First-principles data

Task: estimate the r²SCAN result for monoclinic RuAsP (P2/m, monoclinic).
Answer: electron band mass 0.72 m_0

Q: What does r2SCAN+rVV10 give for monoclinic KCuTeBr6 (C2, monoclinic)?
A: The electron band mass is 2.50 m_0.

Task: estimate the r2SCAN+rVV10 result for trigonal Ba2ZnCoO2Te2 (P3m1, trigonal).
Answer: electron band mass 5.10 m_0

Task: estimate the r²SCAN result for triclinic Ag2Sb2S5 (P-1, triclinic).
Answer: electron band mass 0.21 m_0